DFT results

* Pt₂Ni₂SiGe₃ [Pm], -1.5% biaxial strain in the (001) plane: PET-OMat-S (machine-learned potential) energy relative to the unstrained cell 4.354 meV/atom, mean in-plane stress, positive in tension -3.172 GPa
* Ba₂CuO₂Cl [R-3m], -2% biaxial strain in the (0001) plane: PET-OMat-S (machine-learned potential) energy relative to the unstrained cell 5.200 meV/atom, mean in-plane stress, positive in tension -1.621 GPa
* Sn₅Ge₁₁ [Pm], +0.8% biaxial strain in the (001) plane: DFT-PBEsol energy relative to the unstrained cell 1.175 meV/atom, mean in-plane stress, positive in tension 1.021 GPa
* MgZn₄O₅ [Cm], -0.5% biaxial strain in the (100) plane: DFT-r2SCAN energy relative to the unstrained cell 0.378 meV/atom, mean in-plane stress, positive in tension -0.969 GPa
* orthorhombic MgSiN₂, +1% biaxial strain in the (010) plane: PET-OMAD-S (machine-learned potential) energy relative to the unstrained cell 1.771 meV/atom, mean in-plane stress, positive in tension 2.672 GPa
* NiGaZn₂ [P4/mmm], +1.5% biaxial strain in the (001) plane, other dimensions held: PET-OMAD-S (machine-learned potential) energy relative to the unstrained cell 3.834 meV/atom, mean in-plane stress, positive in tension 2.793 GPa
* Al2PAs [R3m], +1.5% uniaxial strain along [11-20]: DFT-PBE energy relative to the unstrained cell 1.700 meV/atom, uniaxial stress, positive in tension 1.659 GPa
* PtNi₃GeSi₃ [Pm], -1.5% uniaxial strain along [100]: DFT (LDA) (remark: doubtful) energy relative to the unstrained cell 1.993 meV/atom
* zincblende BAs, -1.6% biaxial strain in the (001) plane: RPBE energy relative to the unstrained cell 6.691 meV/atom, mean in-plane stress, positive in tension -4.678 GPa
* GeTiO₄ [F-43m], -4.5% biaxial strain in the (001) plane, other dimensions held: DFT-r2SCAN energy relative to the unstrained cell 75.35 meV/atom, mean in-plane stress, positive in tension -12.41 GPa
* CsGaS2-mC16 [C2/c], +2.4% biaxial strain in the (001) plane: DFT-PBE energy relative to the unstrained cell 1.617 meV/atom, mean in-plane stress, positive in tension 0.431 GPa
* Mo₂Sn₃S₁₀ [C2/m], -1.2% uniaxial strain along [010]: rev-vdW-DF2 energy relative to the unstrained cell 1.104 meV/atom, uniaxial stress, positive in tension -1.470 GPa
* RhCo [P-6m2], +1.5% biaxial strain in the (11-20) plane, other dimensions held: MACE-MPA-0 (machine-learned potential) energy relative to the unstrained cell 9.080 meV/atom, mean in-plane stress, positive in tension 7.238 GPa
* ZrMoN2 [P-3m1], +1% biaxial strain in the (11-20) plane: SevenNet-l3i5 (machine-learned potential) energy relative to the unstrained cell 2.716 meV/atom, mean in-plane stress, positive in tension 3.870 GPa
* TaNbCN [P3m1], +2.4% uniaxial strain along [0001], other dimensions held: PET-OMat-S (machine-learned potential) energy relative to the unstrained cell 13.63 meV/atom, uniaxial stress, positive in tension 15.43 GPa
* Sn₃Ge₃N₈ [R3], -0.8% biaxial strain in the (0001) plane: PET-OMat-S (machine-learned potential) energy relative to the unstrained cell 1.266 meV/atom, mean in-plane stress, positive in tension -1.878 GPa
* ScAlN2 [P4/mmm], +1.6% biaxial strain in the (100) plane: DFT-PBEsol energy relative to the unstrained cell 8.280 meV/atom, mean in-plane stress, positive in tension 8.162 GPa
* InGaN₂ [P-4m2], +1.8% shear strain between [110] and [001]: DFT-PBEsol energy relative to the unstrained cell 1.408 meV/atom, shear stress 1.897 GPa
* GeSi₁₁ [Cm], -2.4% biaxial strain in the (001) plane: Tersoff (force field) energy relative to the unstrained cell 13.27 meV/atom, mean in-plane stress, positive in tension -4.451 GPa
* SnSi₄C₅ [P3m1], -1% uniaxial strain along [0001]: DFT-PBEsol energy relative to the unstrained cell 1.732 meV/atom, uniaxial stress, positive in tension -4.800 GPa
* Hg₅SeTe₄ [Cm], +0.5% biaxial strain in the (001) plane: RPBE energy relative to the unstrained cell 0.255 meV/atom, mean in-plane stress, positive in tension 0.231 GPa
* stannite-type Cu₂HgGeS₄, +1.5% uniaxial strain along [110]: SevenNet-0+D3(BJ) (machine-learned potential) energy relative to the unstrained cell 0.833 meV/atom, uniaxial stress, positive in tension 0.919 GPa
* TlAlH4 [I4/mcm], +1.5% biaxial strain in the (001) plane: PW91 energy relative to the unstrained cell 0.694 meV/atom, mean in-plane stress, positive in tension 0.863 GPa
* Sn3Ge5 [Pm], +1% biaxial strain in the (001) plane: PET-OMAD-S (machine-learned potential) energy relative to the unstrained cell 1.644 meV/atom, mean in-plane stress, positive in tension 0.948 GPa
* In5P2As3 [R3m], +1.5% biaxial strain in the (11-20) plane, other dimensions held: PET-OMAD-S (machine-learned potential) energy relative to the unstrained cell 4.938 meV/atom, mean in-plane stress, positive in tension 1.899 GPa
* AlPS4 [I222], +0.8% biaxial strain in the (001) plane: MACE-MPA-0+D3(BJ) (machine-learned potential) (remark: doubtful: it relaxed to a cell whose proportions differ from the given one's by over 8%) energy relative to the unstrained cell 0.598 meV/atom, mean in-plane stress, positive in tension 0.493 GPa
* zincblende InAs, -1% biaxial strain in the (001) plane: DFT-HSE06 (remark: doubtful: it includes the strain energy of another functional's geometry) energy relative to the unstrained cell 2.287 meV/atom
* Cd₄Te₃Se [P-43m], +5.4% shear strain between [001] and [110]: DFT-PBEsol energy relative to the unstrained cell 5.962 meV/atom, shear stress 1.078 GPa
* AlAsS2Se2 [P-4], +2% uniaxial strain along [110]: PBE+D3(BJ) energy relative to the unstrained cell 0.238 meV/atom, uniaxial stress, positive in tension 0.162 GPa
* VTaC₂ [P-6], -2.4% biaxial strain in the (11-20) plane: MACE-MPA-0 (machine-learned potential) energy relative to the unstrained cell 11.07 meV/atom, mean in-plane stress, positive in tension -6.993 GPa
* SbSBr [Pnma], -1.2% biaxial strain in the (100) plane: PET-MAD-S 1.6+D3(BJ) (machine-learned potential) energy relative to the unstrained cell 1.213 meV/atom, mean in-plane stress, positive in tension -0.606 GPa
* WMoS3Se [P3m1], -4.5% biaxial strain in the (0001) plane, other dimensions held: PBE+D3(BJ) energy relative to the unstrained cell 69.78 meV/atom, mean in-plane stress, positive in tension -15.26 GPa